* beta-Si3N4, C incorporated on the Si sublattice complexed with O incorporated on the N sublattice (C(Si)–O(N)), charge 0, spin 1/2, on the N site with 3 Si at a mean 1.73 Å, about Cs symmetry, nucleus: N with 1 C at 1.46 Å and 2 Si at 1.76 to 1.78 Å, 1.46 Å from the atom with the most spin, mean of 2 alike: r2SCAN on HSE06 geometries (remark: the sign means little, as η is near 1) e²Qq/h (¹⁴N) -3.53 MHz
* zinc-blende Si0.5Ge0.5, Pd incorporated on the Si sublattice (Pd(Si)), atomically ordered alloy, net magnetization 1 μB/cell (q = +1), 0 μB/cell (q = 0): DFT (r2SCAN) (remark: the same atoms are lower as another defect; the spin is unsure; this method missed its lab check) (1+/0) CTL above the VBM 0.15 eV, (1+/0) CTL below the CBM 0.63 eV
* MgO, As incorporated on the Mg sublattice (As(Mg)), q = +1: DFT (r2SCAN) isotropic on-site force constant of As 14.9 eV/Å²
* the gas-phase dissociation Si(NEt2)(OMe)3⁺ → Si(OMe)3⁺ + NEt2: ωB97M-V//ωB97X-D3(BJ) (remark: not checked against measurements) dissociation energy at 0 K 2.85 eV